Crystal	Space group	Case	Functional	Remark	Surface formation energy [J m-2]
orthorhombic Al₂GeSe	Pna2₁	(100) surface plane	r²SCAN	-	0.7
orthorhombic AuIrZr	Cmcm	(010) surface plane	r²SCAN	-	1.6
A15 IrMo₃	-	(211) surface plane	r²SCAN	-	3.0
tetragonal Al₂Fe₅Mn	P4̄m2	(210) surface plane	r²SCAN	-	2.0
orthorhombic BF₄In	Pnma	(101) surface plane	r²SCAN	perhaps lowered by a distortion	0.1
trigonal Si₂C₂H	P3m1	(101̄3) surface plane	r2SCAN+rVV10	may be polar	2.6
tetragonal LaPb₄Te₅	I4/mmm	(114) surface plane	r²SCAN	perhaps lowered by a distortion	0.2
monoclinic CaO₃₂SSc₇V₇	Cm	(010) surface plane	r²SCAN	-	0.6
tetragonal Al₂TiV	I4/mmm	(112) surface plane	GGA-PBEsol	-	1.9
trigonal SSeW	P31c	(101̄0) surface plane	r2SCAN+rVV10	-	1.8
Ta4Rh7Pt9	P4/mmm	(001) surface	r²SCAN	-	1.9
orthorhombic Nb₁₄O₁₇	Cmmm	(010) surface plane	r²SCAN	-	0.6
monoclinic BaO₅SiTh	P2₁/c	(100) surface plane	r²SCAN	-	0.6
rhombohedral Ga₂La₂Ru₅	R3̄m	(0001) surface plane	r²SCAN	-	1.5
LaYI4Br2	C2	(001) surface	r²SCAN	-	0.0
spinel-type Li₂MoO₄	-	(110) surface plane	r2SCAN+U+rVV10	-	0.7